{"compound": "nitrided SiO2/Si(001)", "system": "Si dangling bond (backed by three Si, a centre of the Pb family) near the interface, 1.0 Å into the Si from interface 1, total charge 0, reaction: Si• + H2 → Si-H + H", "method": "LC-ωPBE", "remark": "one path at one site in one model; the same calculation in HSE06 missed its lab check", "reaction energy from isolated reactants to isolated products [eV]": 1.20}
{"compound": "one Y atom on free-standing monolayer 1T-HfSe2 with two Se vacancies, one in each face and as close as they can be", "method": "HSE06+rVV10 on r²SCAN+rVV10 geometries", "remark": "not checked against measurements; may not be converged; the empty opening is metastable", "penetration barrier through the sheet from the landing site [eV]": 1.31, "barrier to cross the sheet from its most stable binding site [eV]": 1.30}
{"compound": "a-In2O3 with interstitial F", "method": "r²SCAN", "remark": "a learned potential made the glass; not checked against measurements; a lower hop is often missed; one hop doesn't show how mobile it is", "spread (standard deviation) across sites of the lowest one-hop diffusion barrier of F, charge -1 [eV]": 0.39}
{"compound": "titanium", "space_group": "P63/mmc", "system": "free-standing 1.39 nm thick (0001) film, thickness of 6 atomic planes", "method": "PBEsol on rescaled r²SCAN geometries", "remark": "functionals differ widely on its moments", "largest atomic moment, m_max [μB]": 0.13, "algebraically smallest magnetic moment on any atom (largest moment defined as positive) [μB]": -0.03, "sum of local magnetic moments per 6-atom cell [μB]": 0.22}
{"compound": "AlClI/D0_23-ZrAl3(110) (Al-terminated)", "method": "rev-vdW-DF2", "total net Bader charge summed over the adsorbate atoms [e]": -0.72, "Δφ on adsorption at 1.47 nm² per adsorbate [eV]": 0.19, "highest-frequency harmonic mode of the adsorbate [cm⁻¹]": 393}
{"compound": "diamond (carbon)", "system": "manganese substitutional, charge +1, spin 1, about C3v symmetry, nucleus: Mn with 12 C at 1.77 to 2.56 Å, part of the defect and with the most spin", "method": "PBEsol on HSE06 geometries", "N↑ − N↓ in the atom's Voronoi cell [electrons]": 1.943}
{"compound": "bare bixbyite Y2O3(111)", "system": "surface Y atom (bonded to 5 O, and to O of the adsorbate; 0.8 Å below the adsorbate-free surface's top heavy atom) beside reacted acetylacetone (enol) (split into C5H7O2 (on Y) and H (on O)), coverage 0.52 per nm²", "method": "HSE06 ΔSCF on r²SCAN+rVV10 geometries", "remark": "its lab check passed, but had no case like this; its calibration, in a metal, may not carry over; other products may be lower; less sure for a transition metal in a compound", "Y 3d5/2 binding energy (referenced to the vacuum level of the adsorbate-free surface, calibrated to one measured line) [eV]": 161.24}
{"compound": "tungsten monocarbide", "space_group": "P-6m2", "system": "phosphorus interstitial defect, a further low-energy defect structure, 3 C adjacent to the P atom, which lies 1.68 Å from the closest ideal C site", "method": "r²SCAN+rVV10 on rescaled r²SCAN geometries", "remark": "not checked against measurements; the small cell strains the interstitial, raising its energy", "ZPE-uncorrected site energy measured from the r2SCAN-preferred phosphorus site (coordination of 6 W and 9 C, host carbon displaced off the lattice sites) [eV]": 0.18}
{"compound": "unmodified TiN (100) surface", "system": "ordered monolayer of the carboxylic acid C7HF5O2 (R-COOH → RCOO* + ½ H2, R = pentafluorophenyl), 3.74 molecules/nm², 2 per cell", "method": "optB88-vdW on rev-vdW-DF2 geometries", "remark": "not checked against measurements", "average reaction energy per adsorbate (uncoated surface and gas as reference, negative = favourable) [eV]": -3.11}
{"compound": "N_O defect in a-In-Zn-O (In/Zn = 5/1)", "system": "at an O site with original In–O bond lengths of 2.04, 2.07 and 2.11 Å", "method": "DD-PBE0", "remark": "a learned potential made the glass; not checked against measurements, and a related check on crystals missed; a single hole may be bound too weakly; one site in one model; includes a lasting rearrangement of the glass", "U_eff [eV]": 0.01}
{"compound": "rhombohedral dibismuth tritelluride", "system": "lanthanum incorporated on the bismuth sublattice, using elemental reference phases for the atomic chemical potentials", "method": "HSE06", "remark": "a hybrid suits this metal reservoir poorly; not checked against measurements", "formation energy with the Fermi level at midgap [eV]": -3.55, "most stable charge state with the Fermi level at midgap [e]": 0.00, "energy of formation for net charge 0 with the electron chemical potential at the VBM [eV]": -3.55}
{"compound": "RuAl/Hf0.5Zr0.5O2/RuAl capacitor (polar Pca2_1 (001) film, (110) electrodes, short-circuited)", "system": "8 cation planes thick, ordered alloy, CsCl-type RuAl strained to fit the film, abrupt single-domain model, polarization counted from cubic fluorite, with 1/2 O added and 1/2 H added for each outermost cation at its top interface, polarized toward the top interface, at the interface that the polarization points toward", "method": "r²SCAN+rVV10", "remark": "not checked against measurements", "interfacial Zr–Al contact density (Zr in the film, Al in the electrode) [per nm²]": 5.0, "shortest Zr(film)–Al(electrode) distance [Å]": 3.08, "average Zr(film)–Al(electrode) bond length [Å]": 3.12}
{"compound": "interstitial O near the interface of amorphous Al2O3 on amorphous InGaZnO4", "system": "0.5 Å into the amorphous InGaZnO4 from interface 2, bonded to 1 O + 1 Zn at charge +2, bonded to 1 Al + 2 In + 1 Zn at charge -2", "method": "HISS", "remark": "one site in one model; not converged with the cell's size; its depth differs with its charge; the same calculation in HSE06 missed its lab check", "defect effective U parameter centered on charge state 0 [eV]": 0.41}
{"compound": "antipolar orthorhombic Pbca ZrO2 with cation fractions of 3.12% barium and 6.25% niobium", "system": "zero pressure, one Zr29Nb2BaO64 SQS", "method": "LDA", "remark": "not checked against measurements", "smallest pseudocubic lattice constant [Å]": 4.999, "intermediate pseudocubic lattice parameter [Å]": 5.046, "maximum pseudocubic lattice parameter [Å]": 5.223}
{"compound": "surface reaction CH3C(O)CHCCH2(ads) → CH3C(O)CHCCH(ads) + H(ads) on ScSi(010) with mixed Sc/Si termination (c < a < b)", "method": "RPBE//rev-vdW-DF2", "forward barrier Ea,fwd, referenced to the adsorbed reactant [eV]": 1.14, "apparent activation barrier, referenced to the gas-phase reactant [eV]": -1.40}
{"compound": "hafnium diboride", "space_group": "P6/mmm", "system": "lithium incorporated on the hafnium sublattice", "method": "r²SCAN", "QTAIM atomic charge q(Li) [e]": 0.88, "local magnetic moment on Li [μB]": 0, "defect relaxation volume [Å^3]": -2.3, "minimum Li-B distance [Å]": 2.48, "minimum Li-Hf distance [Å]": 3.11}